{"formula": "initially adsorbate-free Mo(100) slab with F added at an areal density of 2.5 nm⁻²", "case": "recoil ejection of Mo from the surface, outward normal recoil of Mo (9 Mo-Mo, 1 Mo-F surface bonds, depth 1.70 Å below the top atom), cell area 0.79 nm², 0 K", "xc": "PBEsol on r2SCAN geometries", "remark": "the same calculation in r2SCAN missed its lab check on differences between elements' cohesive energies", "frozen-atom removal energy (to take neutral Mo far away with every atom frozen) [eV]": 8.71}